Computed values

With PET-MAD-S 1.6+D3(BJ) (machine-learned potential), we obtain for C$_{10}$Br$_8$ (P2$_1$/c, No. 14) a lowest optical phonon frequency at Γ (imaginary shown as negative) of 16.78 cm^-1.
Calculations on FeRh$_2$Pt$_3$ (Cm, No. 8) (at the lattice parameters of FeCo$_2$Pt$_3$) with optPBE-vdW yield a density of states within about 0.2 eV of the Fermi energy of 1.352 states/eV per atom, a spin polarisation in the vicinity of the Fermi level of 1.84 % and a largest atomic spin magnetic moment of 2.509 μ_B.
Calculations on C$_5$H$_5$Cl$_3$Ti (P2$_1$/m, No. 11) (2 GPa) with LDA (remark: doubtful) yield a m$_e$* of 2.96 mₑ.
Calculations on AuFeFBr$_3$ (P1, No. 1) with r2SCAN+D3(BJ) yield a magnetization M of 0.00 μ_B/atom.